{"compound": "V_O–2H complex near the interface of SiO2 on the polar GaN faces", "system": "1.4 Å into amorphous SiO2 from interface 2 (N face, (000-1), of GaN)", "method": "r2SCAN", "remark": "one site in one model; a metastable level in HSE06; includes a wider rearrangement of the stack; the same calculation in HSE06 missed its lab check", "ε(+2/+1) − E_VBM, GaN [eV]": 2.25}